Computed values

DFT (r2SCAN) gives an O atom (bonded to 4 In; 3.71 Å from the defect) at interstitial H (charge -1; as H on metal; nearest metals In at 1.8 Å, In at 2.3 Å, In at 2.4 Å, In at 3.6 Å and In at 3.7 Å) in amorphous In-Zn oxide (In:Zn = 5:1) (remark: such values missed their lab check; a learned potential made the glass; usually not the lowest form at this charge; includes a lasting rearrangement of the glass) a ¹⁷O C_Q of 2.46 MHz and an EFG tensor asymmetry of 0.54. DD-PBE0 on HSE06 geometries gives a Na-on-Al substitution (Na$_{\mathrm{Al}}$) in α-Al$_2$O$_3$ (charge +1, spin 3/2, about C3 symmetry, nucleus: Al with 6 O at 1.85 to 1.97 Å, 2.92 Å from the atom with the most spin, mean of 3 alike) (remark: the ground state is unsure) a quadrupole coupling constant C$_Q$(²⁷Al) of 1.22 MHz and an atomic spin population (Voronoi partitioning) of -0.003 electrons. PBEsol on HSE06 geometries predicts that the Mg–Cl complex (Mg$_{\mathrm{Ga}}$–Cl$_{\mathrm{O}}$) in monoclinic Ga$_2$O$_3$ (charge +1, spin 1/2, on the O site with 3 Ga at a mean 1.91 Å and the Ga site with 6 O at a mean 2.00 Å, about C1 symmetry, nucleus: Cl with 2 Ga at 2.24 to 2.40 Å and 1 Mg at 2.40 Å, part of the defect, 3.14 Å from the atom with the most spin) has a ³⁵Cl nuclear quadrupole coupling constant e²qQ/h of -19.3 MHz and an atomic spin population (Voronoi partitioning) of 0.004 electrons. PBEsol on rescaled r2SCAN geometries predicts that a freestanding 0.67 nm (100) film of NbP (I4$_1$md) (slab of 4 atomic layers, ordered Cl adlayer (2.6 atoms/nm²) on the top surface) (remark: this method missed its lab check on elements' work functions) has a work function Φ averaged over both faces of 4.61 eV. DFT (PBEsol) predicts that the band of the Hf-O stretch of O bonded to Hf and Mo (mixed with the Mo-Cl stretch of Cl bonded to Mo; one mode per cell) at the reacting site after the step MoCl5 → MoCl4* + Cl* on pristine m-HfO$_2$($\bar{1}$11) surface (1.3 nm² surface cell) (remark: such values missed their lab check in r2SCAN+rVV10; the product may have lower forms) has a harmonic wavenumber of 400 cm^-1. DFT (r2SCAN) gives one added atom of zinc in NTa$_2$ (P$\bar{3}$1m) (on a N site, having kicked out the N atom) a QTAIM atomic charge q(Zn) of -1.19 e, a μ(Zn) of 0 μ_B, an Ω$_{rel}$ of 16.9 Å³, a minimum Zn-Ta distance of 2.35 Å and a minimum Zn-N distance of 2.65 Å. rev-vdW-DF2 gives the reaction MoCp2Cl2* → MoCpCl2* + (Cp)* on Mo(110) precovered with 11.4 H per nm² (supercell area of 1.75 nm²) (remark: this method missed its lab check on clean surfaces' barriers; the clean surface's value is doubtful; the clean surface was searched harder than the layer; DFT didn't follow the whole path; it binds differently on the clean surface) a change in apparent activation energy relative to the clean surface, both measured from the gas phase of 2.16 eV. hybrid DFT (HSE06) gives a nitrogen dangling bond with three Ga neighbours plus an added F atom, near the interface of SiO$_2$ grown on the polar faces of Al$_{0.25}$Ga$_{0.75}$N (1.1 Å inside Al$_{0.25}$Ga$_{0.75}$N from interface 2, SiO$_2$/Al$_{0.25}$Ga$_{0.75}$N on the (000$\bar{1}$) N face) (remark: one site in one model; the site was built around H, so may be tight; a lower structure may be missing; not checked against measurements) a dissociation energy to interstitial F 4.8 Å inside the Al$_{0.25}$Ga$_{0.75}$N, Fermi level at the middle of the Al$_{0.25}$Ga$_{0.75}$N band gap of 1.11 eV. ωB97M-V/SMD//B3LYP-D4 predicts that low-k OSG Si-O scission by HF$_2$⁻(aq) with NH$_4$⁺(aq) (cluster model Si(CH$_3$)$_2$(OH)-OSi(OH)$_3$) (associative route in 1 M pre-associated etchant with 3 extra explicit solvent waters) (remark: this method missed its lab check; the change with temperature is unreliable) has a ΔG‡ at 80 °C (maximum rise in G from the reactants or any prior minimum) of 81.5 kJ/mol and a log10 of the reaction rate per bond in 1/s from the Eyring equation at 80 °C with the preassociated etchant complex at 1 M of 0.8. optB88-vdW//rev-vdW-DF2 gives CCOH adsorbed on Al/Cu-terminated η2-CuAl (001) (b < c < a axis convention) (remark: the same calculation in rev-vdW-DF2 missed its lab check) a formation energy relative to CH$_4$(g), H$_2$O(g) and H$_2$(g) of 3.43 eV. DFT (r2SCAN) predicts that a Ga vacancy with added 3 H near the interface of Al2O3 on As-terminated In0.5Ga0.5As(001) (5.4 Å below the upper Al$_2$O$_3$/As-terminated In$_{0.5}$Ga$_{0.5}$As(001) interface (interface 1), in the In$_{0.5}$Ga$_{0.5}$As) (remark: one site in one model; shallow levels aren't counted) has a charge state with the lowest formation energy at every Fermi level in the In$_{0.5}$Ga$_{0.5}$As gap of 0.00 e. RPBE ΔSCF on r2SCAN+rVV10 geometries predicts that a Cl atom (bonded to Al, and to Cu of the surface; one of 2 alike) of intact adsorbed AlMeCl2 on bare Cu(111) surface (at a coverage of 1.14/nm²) (remark: its lab check passed, but had no case like this) has a Cl 2p3/2 BE (vs. E$_F$, one-point calibration to experiment) of 198.60 eV. ωB97X-D3(BJ) gives the precursor complex in the gas-phase ligand metathesis of ReCl$_5$ with Al(CH$_3$)$_3$ giving Re(CH$_3$)Cl$_4$ and Al(CH$_3$)$_2$Cl (2S+1 = 3) an entropy with respect to the infinitely separated reactants (298 K, 1 bar) of -147.5 J/(mol K), a q$_{Hirshfeld}$ (first reactant fragment) of 0.30 e and an integrated spin density on the atoms of reactant 1 of 1.98. DFT (r2SCAN) gives vacancy-mediated Ca diffusion in Zr (P6$_3$/mmc) (Zr-site substitutional–vacancy pair, vacancy also on the Zr site) (remark: this method missed its lab check on differences between solutes) a diffusion activation energy at the equilibrium vacancy concentration of 2.85 eV and a diffusion activation energy at constant vacancy concentration of 0.56 eV. r2SCAN+rVV10 gives the reaction Cd* + 2 F* + Zn(C2H5)2(g) → Cd vacancy + CdF(C2H5)(g) + ZnF(C2H5)(g) at a top Cd atom (originally bonded to 7 F) on CdF2(111) (1.50 nm² cell) (remark: this method missed its lab check on which materials etch) an overall reaction energy, normalised to the number of atoms removed of 4.01 eV. DFT (r2SCAN) predicts that a Si dangling bond (backed by two Si and one Ge) with added H near the interface of SiO2 on Si0.5Ge0.5(001) strained to Si (at a depth of 0.8 Å in the Si$_{0.5}$Ge$_{0.5}$ from interface 2) (remark: one site in one model; shallow levels aren't counted; a lower structure may be missing) has a charge state with the lowest formation energy at every Fermi level in the Si$_{0.5}$Ge$_{0.5}$ gap of 0.00 e. RPBE//rev-vdW-DF2 gives SiH4 adsorbed on Si-terminated IrSi(011) (axes b < a < c) precovered with 4.4 PF3 per nm² (1.57 nm² cell) (remark: the same calculation in rev-vdW-DF2 missed its lab check on clean surfaces; an adsorbed state may be short-lived) a shift in adsorption energy vs. the clean surface (positive if weaker) of 0.00 eV. r2SCAN+rVV10 on rescaled rev-vdW-DF2 geometries gives one Pd atom filling a single Al vacancy 2.2 Å beneath the Al/Ir-terminated (110) facet of IrAl (remark: the same calculation in rev-vdW-DF2 missed its lab check on pure metals) a reaction energy ΔE for host + Pd(s) → Pd-substituted host + Al(s) of 3.35 eV and a segregation energy ΔE$_{seg}$ referenced to a like site 4.4 Å beneath the surface (negative values favour this site) of -0.11 eV. DFT (r2SCAN) gives an O atom (bonded to 3 Ga; to 2 Ga and 1 Zn without the defect; 1.49 Å from the defect) at an O vacancy (charge +2; the missing O was bonded to 3 Ga; nearest metals Ga at 1.7 Å, Ga at 1.9 Å, Ga at 2.5 Å, Ga at 3.3 Å and Zn at 3.3 Å) in a-GaZnO (Ga:Zn = 2:1) (remark: such values missed their lab check; a learned potential made the glass; includes a lasting rearrangement of the glass) a ¹⁷O C_Q of 6.30 MHz and an EFG tensor asymmetry of 0.37. DFT (r2SCAN) predicts that Cu diffusion along the coincidence interface of Ru(0001) with bcc Ta(110) (6:5 coincidence cell, rotation angle 19.5°, Ta strained by 0.2% and -1.8%) (remark: this method missed its lab check; an idealized interface; metastable, as the host can rebuild around the defect) has an E$_m$ of the substitutional Cu–Ru vacancy pair along [2$\bar{1}$$\bar{1}$0] of 1.77 eV, an E$_m$ of the substitutional Cu–Ru vacancy pair along [01$\bar{1}$0] of 1.77 eV and an E$_m$(Cu_i) along [2$\bar{1}$$\bar{1}$0], interstitial or interstitialcy of 1.14 eV. DFT (r2SCAN) predicts that Mn on Ti's site in RuTi (Pm-3m) (rich limits set by the pure elements or spontaneous vacancies, ignoring other compounds) (remark: not checked against measurements; may not be converged with the cell's size) has a Mn impurity formation energy in the Ru-rich limit, referenced to bulk Mn of -0.48 eV and a Mn impurity formation energy in the Ti-rich limit, referenced to bulk Mn of 1.22 eV. RPBE-D3(0) on r2SCAN+rVV10 geometries predicts that one F atom on a free-standing trigonal-prismatic (1H) MoS$_2$ monolayer with one missing S in each face at the closest possible spacing (position: landing site) has a net spin moment of 1 μ_B. HSE06 ΔSCF on r2SCAN geometries predicts that a Zn atom (with a share of the trapped electrons; neighbours O at 1.96, 2.02 and 2.03 Å; nearest metal Zn at 2.51 Å; 2.81 Å from the defect) at interstitial H (charge -1; as a hydroxyl; nearest metals Zn at 2.3 Å, Zn at 2.3 Å, Zn at 2.6 Å, Zn at 2.7 Å and In at 2.8 Å) in amorphous In-Ga-Zn oxide (In:Ga:Zn = 1:3:6) (remark: not checked against measurements; a learned potential made the glass; metals trap two of the electrons, and in HSE06 such forms are almost never as stable as charge +1; without the cell's charged background, about 0.2 eV higher per unit of positive charge) has a Zn 2p core-level shift (CLS) from the mean Zn binding energy in the pristine film of -0.01 eV. harmonic transition-state theory on RPBE//rev-vdW-DF2 gives the surface step Co(CH$_2$CHCH$_2$)(CO)$_3$* + O* → Co(CO)$_3$* + CH$_2$CHCH$_2$O* on the (0001) face of cobalt (remark: a ligand is bound by another atom than usual; only an estimate, as no saddle converged) a lg(k$_f$/s⁻¹) at 200 °C, site-normalised, unit coverages of -4.6, a lg(k$_f$/s⁻¹) at 300 °C, site-normalised, unit coverages of -1.5, a lg(k$_f$/s⁻¹) at 400 °C, site-normalised, unit coverages of 0.7 and a log10 of the backward rate constant in site⁻¹ s⁻¹ at 300 °C and unit coverages of 1.0.